Computed values

cubic Ac2CoAlO6 (Fm-3m, No. 225), temperature: 300 by Boltzmann equation in PET-MAD, on a structure that the potential relaxed and DFT didn't -> mean LTC at 300 K (phonon Boltzmann equation, machine-learned force field) 8.05 W/(m K), lattice thermal conductivity (LTC) along the highest-LTC direction, MLFF-based BTE, 300 K 8.05 W/(m K), lattice thermal conductivity along the least conductive direction at 300 K (BTE, machine-learned potential) 8.05 W/(m K), lattice thermal conductivity anisotropy ratio κ_max/κ_min at 300 K (BTE, machine-learned potential) 1.00, isotopically pure mean κL at 300 K (MLIP, BTE) 8.05 W/(m K), mean relative phonon linewidth at 300 K (BTE, machine-learning potential) 2.3 %
trigonal BaGeTeO6 (P312, No. 149), temperature: 300 by Boltzmann equation in PET-MAD (on a structure that the potential relaxed and DFT didn't) -> mean LTC at 300 K (phonon Boltzmann equation, machine-learned force field) 7.70 W/(m K), lattice thermal conductivity (LTC) along the highest-LTC direction, MLFF-based BTE, 300 K 9.30 W/(m K), lattice thermal conductivity along the least conductive direction at 300 K (BTE, machine-learned potential) 4.50 W/(m K), lattice thermal conductivity anisotropy ratio κ_max/κ_min at 300 K (BTE, machine-learned potential) 2.08, isotopically pure mean κL at 300 K (MLIP, BTE) 7.80 W/(m K), mean relative phonon linewidth at 300 K (BTE, machine-learning potential) 1.2 %
rhombohedral CaZnPF (R-3m, No. 166), temperature: 300 by Boltzmann equation in PET-MAD, on a structure that the potential relaxed and DFT didn't -> mean LTC at 300 K (phonon Boltzmann equation, machine-learned force field) 4.74 W/(m K), lattice thermal conductivity (LTC) along the highest-LTC direction, MLFF-based BTE, 300 K 5.34 W/(m K), lattice thermal conductivity along the least conductive direction at 300 K (BTE, machine-learned potential) 3.54 W/(m K), lattice thermal conductivity anisotropy ratio κ_max/κ_min at 300 K (BTE, machine-learned potential) 1.51, isotopically pure mean κL at 300 K (MLIP, BTE) 4.83 W/(m K), mean relative phonon linewidth at 300 K (BTE, machine-learning potential) 2.4 %
ZrI2F2 (I4/mmm), temperature: 300 by Boltzmann equation in PET-MAD, on a structure that the potential relaxed and DFT didn't -> mean LTC at 300 K (phonon Boltzmann equation, machine-learned force field) 3.28 W/(m K), lattice thermal conductivity (LTC) along the highest-LTC direction, MLFF-based BTE, 300 K 4.39 W/(m K), lattice thermal conductivity along the least conductive direction at 300 K (BTE, machine-learned potential) 1.05 W/(m K), lattice thermal conductivity anisotropy ratio κ_max/κ_min at 300 K (BTE, machine-learned potential) 4.17, isotopically pure mean κL at 300 K (MLIP, BTE) 3.34 W/(m K), mean relative phonon linewidth at 300 K (BTE, machine-learning potential) 3.2 %
Mg3ZrN3F (Pm-3m), temperature: 300 by Boltzmann equation in PET-MAD, on a structure that the potential relaxed and DFT didn't -> mean LTC at 300 K (phonon Boltzmann equation, machine-learned force field) 16.21 W/(m K), lattice thermal conductivity (LTC) along the highest-LTC direction, MLFF-based BTE, 300 K 16.21 W/(m K), lattice thermal conductivity along the least conductive direction at 300 K (BTE, machine-learned potential) 16.21 W/(m K), lattice thermal conductivity anisotropy ratio κ_max/κ_min at 300 K (BTE, machine-learned potential) 1.00, isotopically pure mean κL at 300 K (MLIP, BTE) 16.75 W/(m K), mean relative phonon linewidth at 300 K (BTE, machine-learning potential) 2.8 %
ZnAc2SnO6 (P21/c), temperature: 300 by Boltzmann equation in PET-MAD, on a structure that the potential relaxed and DFT didn't -> mean LTC at 300 K (phonon Boltzmann equation, machine-learned force field) 1.89 W/(m K), lattice thermal conductivity (LTC) along the highest-LTC direction, MLFF-based BTE, 300 K 1.95 W/(m K), lattice thermal conductivity along the least conductive direction at 300 K (BTE, machine-learned potential) 1.84 W/(m K), lattice thermal conductivity anisotropy ratio κ_max/κ_min at 300 K (BTE, machine-learned potential) 1.06, isotopically pure mean κL at 300 K (MLIP, BTE) 1.90 W/(m K), mean relative phonon linewidth at 300 K (BTE, machine-learning potential) 5.1 %
orthorhombic CsNaP2 (P212121, No. 19), temperature: 300 by Boltzmann equation in PET-MAD, on a structure that the potential relaxed and DFT didn't -> mean LTC at 300 K (phonon Boltzmann equation, machine-learned force field) 0.48 W/(m K), lattice thermal conductivity (LTC) along the highest-LTC direction, MLFF-based BTE, 300 K 0.65 W/(m K), lattice thermal conductivity along the least conductive direction at 300 K (BTE, machine-learned potential) 0.37 W/(m K), lattice thermal conductivity anisotropy ratio κ_max/κ_min at 300 K (BTE, machine-learned potential) 1.76, isotopically pure mean κL at 300 K (MLIP, BTE) 0.48 W/(m K), mean relative phonon linewidth at 300 K (BTE, machine-learning potential) 6.1 %
trigonal ThCu2P2 (P-3m1, No. 164), temperature: 300 by Boltzmann equation in PET-MAD, on a structure that the potential relaxed and DFT didn't -> mean LTC at 300 K (phonon Boltzmann equation, machine-learned force field) 4.65 W/(m K), lattice thermal conductivity (LTC) along the highest-LTC direction, MLFF-based BTE, 300 K 6.28 W/(m K), lattice thermal conductivity along the least conductive direction at 300 K (BTE, machine-learned potential) 1.40 W/(m K), lattice thermal conductivity anisotropy ratio κ_max/κ_min at 300 K (BTE, machine-learned potential) 4.49, isotopically pure mean κL at 300 K (MLIP, BTE) 4.68 W/(m K), mean relative phonon linewidth at 300 K (BTE, machine-learning potential) 2.1 %
rhombohedral RbNa2Ag3P2 (R-3m, No. 166), temperature: 300 by Boltzmann equation in PET-MAD (on a structure that the potential relaxed and DFT didn't) -> mean LTC at 300 K (phonon Boltzmann equation, machine-learned force field) 0.80 W/(m K), lattice thermal conductivity (LTC) along the highest-LTC direction, MLFF-based BTE, 300 K 0.80 W/(m K), lattice thermal conductivity along the least conductive direction at 300 K (BTE, machine-learned potential) 0.80 W/(m K), lattice thermal conductivity anisotropy ratio κ_max/κ_min at 300 K (BTE, machine-learned potential) 1.05, isotopically pure mean κL at 300 K (MLIP, BTE) 0.80 W/(m K), mean relative phonon linewidth at 300 K (BTE, machine-learning potential) 4.7 %
trigonal Bi2PtTeSe4 (P3m1, No. 156), temperature: 300 by Boltzmann equation in PET-MAD (on a structure that the potential relaxed and DFT didn't) -> mean LTC at 300 K (phonon Boltzmann equation, machine-learned force field) 5.00 W/(m K), lattice thermal conductivity (LTC) along the highest-LTC direction, MLFF-based BTE, 300 K 7.20 W/(m K), lattice thermal conductivity along the least conductive direction at 300 K (BTE, machine-learned potential) 0.50 W/(m K), lattice thermal conductivity anisotropy ratio κ_max/κ_min at 300 K (BTE, machine-learned potential) 14.26, isotopically pure mean κL at 300 K (MLIP, BTE) 5.10 W/(m K), mean relative phonon linewidth at 300 K (BTE, machine-learning potential) 2.2 %
monoclinic BaIn2O4 (P21/m, No. 11), temperature: 300 by Boltzmann equation in PET-MAD, on a structure that the potential relaxed and DFT didn't -> mean LTC at 300 K (phonon Boltzmann equation, machine-learned force field) 6.14 W/(m K), lattice thermal conductivity (LTC) along the highest-LTC direction, MLFF-based BTE, 300 K 6.76 W/(m K), lattice thermal conductivity along the least conductive direction at 300 K (BTE, machine-learned potential) 5.66 W/(m K), lattice thermal conductivity anisotropy ratio κ_max/κ_min at 300 K (BTE, machine-learned potential) 1.19, isotopically pure mean κL at 300 K (MLIP, BTE) 6.16 W/(m K), mean relative phonon linewidth at 300 K (BTE, machine-learning potential) 2.2 %
trigonal potassium nickel(IV) periodate (P312, No. 149), temperature: 300 by Boltzmann equation in PET-MAD, on a structure that the potential relaxed and DFT didn't -> mean LTC at 300 K (phonon Boltzmann equation, machine-learned force field) 7.89 W/(m K), lattice thermal conductivity (LTC) along the highest-LTC direction, MLFF-based BTE, 300 K 11.08 W/(m K), lattice thermal conductivity along the least conductive direction at 300 K (BTE, machine-learned potential) 1.49 W/(m K), lattice thermal conductivity anisotropy ratio κ_max/κ_min at 300 K (BTE, machine-learned potential) 7.43, isotopically pure mean κL at 300 K (MLIP, BTE) 7.97 W/(m K), mean relative phonon linewidth at 300 K (BTE, machine-learning potential) 1.1 %
orthorhombic iron diarsenide (Pnnm, No. 58), temperature: 300 by Boltzmann equation in PET-OMAD (on a structure that the potential relaxed and DFT didn't) -> mean LTC at 300 K (phonon Boltzmann equation, machine-learned force field) 31.50 W/(m K), lattice thermal conductivity (LTC) along the highest-LTC direction, MLFF-based BTE, 300 K 34.50 W/(m K), lattice thermal conductivity along the least conductive direction at 300 K (BTE, machine-learned potential) 29.6 W/(m K), lattice thermal conductivity anisotropy ratio κ_max/κ_min at 300 K (BTE, machine-learned potential) 1.17, isotopically pure mean κL at 300 K (MLIP, BTE) 31.60 W/(m K), mean relative phonon linewidth at 300 K (BTE, machine-learning potential) 0.4 %
orthorhombic K2Pd3S4 (Fddd, No. 70), temperature: 300 by Boltzmann equation in PET-MAD, on a structure that the potential relaxed and DFT didn't -> mean LTC at 300 K (phonon Boltzmann equation, machine-learned force field) 1.05 W/(m K), lattice thermal conductivity (LTC) along the highest-LTC direction, MLFF-based BTE, 300 K 1.46 W/(m K), lattice thermal conductivity along the least conductive direction at 300 K (BTE, machine-learned potential) 0.31 W/(m K), lattice thermal conductivity anisotropy ratio κ_max/κ_min at 300 K (BTE, machine-learned potential) 4.74, isotopically pure mean κL at 300 K (MLIP, BTE) 1.06 W/(m K), mean relative phonon linewidth at 300 K (BTE, machine-learning potential) 3.3 %
orthorhombic LuSF (Pnma, No. 62), temperature: 300 by Boltzmann equation in PET-MAD, on a structure that the potential relaxed and DFT didn't -> mean LTC at 300 K (phonon Boltzmann equation, machine-learned force field) 3.69 W/(m K), lattice thermal conductivity (LTC) along the highest-LTC direction, MLFF-based BTE, 300 K 4.86 W/(m K), lattice thermal conductivity along the least conductive direction at 300 K (BTE, machine-learned potential) 2.44 W/(m K), lattice thermal conductivity anisotropy ratio κ_max/κ_min at 300 K (BTE, machine-learned potential) 1.99, isotopically pure mean κL at 300 K (MLIP, BTE) 3.69 W/(m K), mean relative phonon linewidth at 300 K (BTE, machine-learning potential) 2.6 %
rhombohedral octalithium stannate (R-3, No. 148), temperature: 300 by Boltzmann equation in PET-MAD, on a structure that the potential relaxed and DFT didn't -> mean LTC at 300 K (phonon Boltzmann equation, machine-learned force field) 4.69 W/(m K), lattice thermal conductivity (LTC) along the highest-LTC direction, MLFF-based BTE, 300 K 5.43 W/(m K), lattice thermal conductivity along the least conductive direction at 300 K (BTE, machine-learned potential) 4.32 W/(m K), lattice thermal conductivity anisotropy ratio κ_max/κ_min at 300 K (BTE, machine-learned potential) 1.26, isotopically pure mean κL at 300 K (MLIP, BTE) 4.73 W/(m K), mean relative phonon linewidth at 300 K (BTE, machine-learning potential) 5.5 %
K3Sr2As3 (I4cm), temperature: 300 by Boltzmann equation in PET-MAD, on a structure that the potential relaxed and DFT didn't -> mean LTC at 300 K (phonon Boltzmann equation, machine-learned force field) 1.06 W/(m K), lattice thermal conductivity (LTC) along the highest-LTC direction, MLFF-based BTE, 300 K 1.26 W/(m K), lattice thermal conductivity along the least conductive direction at 300 K (BTE, machine-learned potential) 0.67 W/(m K), lattice thermal conductivity anisotropy ratio κ_max/κ_min at 300 K (BTE, machine-learned potential) 1.87, isotopically pure mean κL at 300 K (MLIP, BTE) 1.06 W/(m K), mean relative phonon linewidth at 300 K (BTE, machine-learning potential) 2.4 %
orthorhombic Pb2MgMoO6 (Pmn21, No. 31), temperature: 300 by Boltzmann equation in PET-MAD, on a structure that the potential relaxed and DFT didn't -> mean LTC at 300 K (phonon Boltzmann equation, machine-learned force field) 1.39 W/(m K), lattice thermal conductivity (LTC) along the highest-LTC direction, MLFF-based BTE, 300 K 1.84 W/(m K), lattice thermal conductivity along the least conductive direction at 300 K (BTE, machine-learned potential) 1.04 W/(m K), lattice thermal conductivity anisotropy ratio κ_max/κ_min at 300 K (BTE, machine-learned potential) 1.76, isotopically pure mean κL at 300 K (MLIP, BTE) 1.40 W/(m K), mean relative phonon linewidth at 300 K (BTE, machine-learning potential) 5.9 %
CaNb2O4 (Pbcm), temperature: 300 by Boltzmann equation in PET-MAD, on a structure that the potential relaxed and DFT didn't -> mean LTC at 300 K (phonon Boltzmann equation, machine-learned force field) 14.83 W/(m K), lattice thermal conductivity (LTC) along the highest-LTC direction, MLFF-based BTE, 300 K 20.91 W/(m K), lattice thermal conductivity along the least conductive direction at 300 K (BTE, machine-learned potential) 6.43 W/(m K), lattice thermal conductivity anisotropy ratio κ_max/κ_min at 300 K (BTE, machine-learned potential) 3.25, isotopically pure mean κL at 300 K (MLIP, BTE) 14.98 W/(m K), mean relative phonon linewidth at 300 K (BTE, machine-learning potential) 0.7 %
trigonal RbNi2CoO6 (P-31m, No. 162), temperature: 300 by Boltzmann equation in PET-MAD, on a structure that the potential relaxed and DFT didn't -> mean LTC at 300 K (phonon Boltzmann equation, machine-learned force field) 37.94 W/(m K), lattice thermal conductivity (LTC) along the highest-LTC direction, MLFF-based BTE, 300 K 56.17 W/(m K), lattice thermal conductivity along the least conductive direction at 300 K (BTE, machine-learned potential) 1.48 W/(m K), lattice thermal conductivity anisotropy ratio κ_max/κ_min at 300 K (BTE, machine-learned potential) 37.91, isotopically pure mean κL at 300 K (MLIP, BTE) 41.50 W/(m K), mean relative phonon linewidth at 300 K (BTE, machine-learning potential) 0.6 %
cubic Cu4TiSe4 (P-43m, No. 215), temperature: 300 by Boltzmann equation in PET-MAD, on a structure that the potential relaxed and DFT didn't -> mean LTC at 300 K (phonon Boltzmann equation, machine-learned force field) 3.13 W/(m K), lattice thermal conductivity (LTC) along the highest-LTC direction, MLFF-based BTE, 300 K 3.13 W/(m K), lattice thermal conductivity along the least conductive direction at 300 K (BTE, machine-learned potential) 3.13 W/(m K), lattice thermal conductivity anisotropy ratio κ_max/κ_min at 300 K (BTE, machine-learned potential) 1.00, isotopically pure mean κL at 300 K (MLIP, BTE) 3.14 W/(m K), mean relative phonon linewidth at 300 K (BTE, machine-learning potential) 4.3 %
KLaF4 (R-3m), temperature: 300 by Boltzmann equation in PET-MAD, on a structure that the potential relaxed and DFT didn't -> mean LTC at 300 K (phonon Boltzmann equation, machine-learned force field) 3.17 W/(m K), lattice thermal conductivity (LTC) along the highest-LTC direction, MLFF-based BTE, 300 K 3.96 W/(m K), lattice thermal conductivity along the least conductive direction at 300 K (BTE, machine-learned potential) 1.59 W/(m K), lattice thermal conductivity anisotropy ratio κ_max/κ_min at 300 K (BTE, machine-learned potential) 2.50, isotopically pure mean κL at 300 K (MLIP, BTE) 3.17 W/(m K), mean relative phonon linewidth at 300 K (BTE, machine-learning potential) 4.6 %
orthorhombic K2Ni3Te4 (Fddd, No. 70), temperature: 300 by Boltzmann equation in PET-OMat, on a structure that the potential relaxed and DFT didn't -> mean LTC at 300 K (phonon Boltzmann equation, machine-learned force field) 0.52 W/(m K), lattice thermal conductivity (LTC) along the highest-LTC direction, MLFF-based BTE, 300 K 0.67 W/(m K), lattice thermal conductivity along the least conductive direction at 300 K (BTE, machine-learned potential) 0.25 W/(m K), lattice thermal conductivity anisotropy ratio κ_max/κ_min at 300 K (BTE, machine-learned potential) 2.72, isotopically pure mean κL at 300 K (MLIP, BTE) 0.53 W/(m K), mean relative phonon linewidth at 300 K (BTE, machine-learning potential) 4.8 %
orthorhombic calcium metaplumbate (Cmcm, No. 63), temperature: 300 by Boltzmann equation in PET-MAD, on a structure that the potential relaxed and DFT didn't -> mean LTC at 300 K (phonon Boltzmann equation, machine-learned force field) 6.36 W/(m K), lattice thermal conductivity (LTC) along the highest-LTC direction, MLFF-based BTE, 300 K 9.75 W/(m K), lattice thermal conductivity along the least conductive direction at 300 K (BTE, machine-learned potential) 3.72 W/(m K), lattice thermal conductivity anisotropy ratio κ_max/κ_min at 300 K (BTE, machine-learned potential) 2.62, isotopically pure mean κL at 300 K (MLIP, BTE) 6.38 W/(m K), mean relative phonon linewidth at 300 K (BTE, machine-learning potential) 2.8 %
orthorhombic RbSrBi (Pnma, No. 62), temperature: 300 by Boltzmann equation in PET-MAD, on a structure that the potential relaxed and DFT didn't -> mean LTC at 300 K (phonon Boltzmann equation, machine-learned force field) 0.99 W/(m K), lattice thermal conductivity (LTC) along the highest-LTC direction, MLFF-based BTE, 300 K 1.21 W/(m K), lattice thermal conductivity along the least conductive direction at 300 K (BTE, machine-learned potential) 0.77 W/(m K), lattice thermal conductivity anisotropy ratio κ_max/κ_min at 300 K (BTE, machine-learned potential) 1.56, isotopically pure mean κL at 300 K (MLIP, BTE) 0.99 W/(m K), mean relative phonon linewidth at 300 K (BTE, machine-learning potential) 1.8 %
rhombohedral NaLuO2 (R-3m, No. 166), temperature: 300 by Boltzmann equation in PET-MAD, on a structure that the potential relaxed and DFT didn't -> mean LTC at 300 K (phonon Boltzmann equation, machine-learned force field) 9.36 W/(m K), lattice thermal conductivity (LTC) along the highest-LTC direction, MLFF-based BTE, 300 K 11.87 W/(m K), lattice thermal conductivity along the least conductive direction at 300 K (BTE, machine-learned potential) 4.33 W/(m K), lattice thermal conductivity anisotropy ratio κ_max/κ_min at 300 K (BTE, machine-learned potential) 2.74, isotopically pure mean κL at 300 K (MLIP, BTE) 9.36 W/(m K), mean relative phonon linewidth at 300 K (BTE, machine-learning potential) 2.6 %
rhombohedral RbNa2Cu3P2 (R-3m, No. 166), temperature: 300 by Boltzmann equation in PET-MAD (on a structure that the potential relaxed and DFT didn't) -> mean LTC at 300 K (phonon Boltzmann equation, machine-learned force field) 1.50 W/(m K), lattice thermal conductivity (LTC) along the highest-LTC direction, MLFF-based BTE, 300 K 1.60 W/(m K), lattice thermal conductivity along the least conductive direction at 300 K (BTE, machine-learned potential) 1.50 W/(m K), lattice thermal conductivity anisotropy ratio κ_max/κ_min at 300 K (BTE, machine-learned potential) 1.04, isotopically pure mean κL at 300 K (MLIP, BTE) 1.50 W/(m K), mean relative phonon linewidth at 300 K (BTE, machine-learning potential) 2.8 %
Na2SiP2 (Ibam), temperature: 300 by Boltzmann equation in PET-MAD, on a structure that the potential relaxed and DFT didn't -> mean LTC at 300 K (phonon Boltzmann equation, machine-learned force field) 2.01 W/(m K), lattice thermal conductivity (LTC) along the highest-LTC direction, MLFF-based BTE, 300 K 2.88 W/(m K), lattice thermal conductivity along the least conductive direction at 300 K (BTE, machine-learned potential) 1.50 W/(m K), lattice thermal conductivity anisotropy ratio κ_max/κ_min at 300 K (BTE, machine-learned potential) 1.92, isotopically pure mean κL at 300 K (MLIP, BTE) 2.03 W/(m K), mean relative phonon linewidth at 300 K (BTE, machine-learning potential) 4.4 %
monoclinic LiCaCl3 (C2/m, No. 12), temperature: 300 by Boltzmann equation in PET-MAD, on a structure that the potential relaxed and DFT didn't -> mean LTC at 300 K (phonon Boltzmann equation, machine-learned force field) 1.38 W/(m K), lattice thermal conductivity (LTC) along the highest-LTC direction, MLFF-based BTE, 300 K 2.03 W/(m K), lattice thermal conductivity along the least conductive direction at 300 K (BTE, machine-learned potential) 0.92 W/(m K), lattice thermal conductivity anisotropy ratio κ_max/κ_min at 300 K (BTE, machine-learned potential) 2.20, isotopically pure mean κL at 300 K (MLIP, BTE) 1.40 W/(m K), mean relative phonon linewidth at 300 K (BTE, machine-learning potential) 4.7 %
MgGeN2 (I-42d), temperature: 300 by Boltzmann equation in PET-OMAD (on a structure that the potential relaxed and DFT didn't) -> mean LTC at 300 K (phonon Boltzmann equation, machine-learned force field) 59.30 W/(m K), lattice thermal conductivity (LTC) along the highest-LTC direction, MLFF-based BTE, 300 K 59.50 W/(m K), lattice thermal conductivity along the least conductive direction at 300 K (BTE, machine-learned potential) 59.2 W/(m K), lattice thermal conductivity anisotropy ratio κ_max/κ_min at 300 K (BTE, machine-learned potential) 1.01, isotopically pure mean κL at 300 K (MLIP, BTE) 65.60 W/(m K), mean relative phonon linewidth at 300 K (BTE, machine-learning potential) 0.4 %
CuGa2Ge2P5 (C2), temperature: 300 by Boltzmann equation in PET-MAD, on a structure that the potential relaxed and DFT didn't -> mean LTC at 300 K (phonon Boltzmann equation, machine-learned force field) 32.79 W/(m K), lattice thermal conductivity (LTC) along the highest-LTC direction, MLFF-based BTE, 300 K 34.13 W/(m K), lattice thermal conductivity along the least conductive direction at 300 K (BTE, machine-learned potential) 32.02 W/(m K), lattice thermal conductivity anisotropy ratio κ_max/κ_min at 300 K (BTE, machine-learned potential) 1.07, isotopically pure mean κL at 300 K (MLIP, BTE) 34.29 W/(m K), mean relative phonon linewidth at 300 K (BTE, machine-learning potential) 0.8 %
tetragonal Ba3CaB8S16 (P422, No. 89), temperature: 300 by Boltzmann equation in PET-MAD, on a structure that the potential relaxed and DFT didn't -> mean LTC at 300 K (phonon Boltzmann equation, machine-learned force field) 5.82 W/(m K), lattice thermal conductivity (LTC) along the highest-LTC direction, MLFF-based BTE, 300 K 14.85 W/(m K), lattice thermal conductivity along the least conductive direction at 300 K (BTE, machine-learned potential) 1.31 W/(m K), lattice thermal conductivity anisotropy ratio κ_max/κ_min at 300 K (BTE, machine-learned potential) 11.34, isotopically pure mean κL at 300 K (MLIP, BTE) 6.08 W/(m K), mean relative phonon linewidth at 300 K (BTE, machine-learning potential) 1.7 %